First-principles data

transition state of the gas-phase reaction Al(CH3CH(CH3)O)(CH3)2 + Si(OH)3(Si(OH)3) → Al(CH3CH(CH3)O)(Si(OH)3)(CH3) + Si(OH)3(CH3), singlet path, step 1 of 2; second reactant: a molecular model of an oxygen vacancy, which is an Si-Si bond; surface modeled: silica; ωB97X-D3(BJ) (remark: another of the model's groups binds in the highest saddle, which may lie too low); aluminum–carbon distance for the bond that the reaction cleaves 2.23 Å; Al-C Mayer bond order (bond broken by the reaction) 0.56; length of the Si-Si bond cleaved in the reaction 2.29 Å; Mayer BO for the Si-Si bond that undergoes cleavage 0.91; r(Al–Si) for the bond made in the reaction 3.04 Å; MBO(Al–Si) for the bond formed during the reaction 0.03
gas-phase ligand exchange MnCp2 + Al(CH3)3 → Mn(CH3)Cp + Al(CH3)2Cp; ωB97X-D3(BJ); Al–C bond length (reacting bond, second reactant) 1.96 Å; Al–C Mayer bond order in the second reactant (reacting bond) 1.05; q(Al) (Hirshfeld, second reactant) 0.59 e
intermediate of the gas-phase ligand exchange Mo(CH2CHCH2)Cp(CO)2 + AlH(CH3)2 → MoHCp(CO)2 + Al(CH2CHCH2)(CH3)2, singlet state, old and new bonds both present; ωB97X-D3(BJ); r(Al–C) for the bond made in the reaction 1.99 Å; MBO(Al–C) for the bond formed during the reaction 0.98